* Ba3MgGe2 (space group Ibam), (100)-oriented surface, 11.5 Å film: r2SCAN meta-GGA work function φ 2.72 eV
* SbSeCl (space group R-3m), sheet, 3 layers: r²SCAN+D4 (remark: doubtful) electron affinity χ 5.34 eV
* Au4Ag2Sn3 (space group C2/m): r²SCAN+SOC (remark: doubtful: it includes the strain energy of another functional's geometry) ΔE_f -0.02 eV per atom
* Ta2RuCo2Ni3 (space group Amm2): GGA-PBEsol ΔE_f -0.31 eV per atom